The neutral N vacancy (site 4 of 5) in Cr3Ti3CN5 in P3m1, no. 156 (vs. pure elements, 48 atoms/cell) was studied in r²SCAN+rVV10 (remark: not the ground state), where its formation enthalpy equals 2.5 eV.
The (10-11) surface of MgNi6Ge6 in P6/mmm (3.8 Å film) was studied in r²SCAN+rVV10, where its computed energy band gap equals 0.0 eV.
PdRhBaSb2 in P4/nmm, no. 129 was studied in r²SCAN-L, where its computed energy band gap equals 0.0 eV.
Within N12, Cd3ZnCsPAs2 in Fmmm, no. 69 (remark: doubtful: the gap is so narrow that the bands may be inverted) is found to have an electron effective mass of 0.20 m_e.